## cadmium orthotellurate (#14), (001) facet
the study of adsorption in HSE06 (starting from r2SCAN's structures) results
adsorption energy of H by HSE06: -0.17 eV

## Cd2ZnTeO6 (#14), (001) facet
the study of adsorption in HSE06 (starting from r2SCAN's structures) results
adsorption energy of H by HSE06: 0.02 eV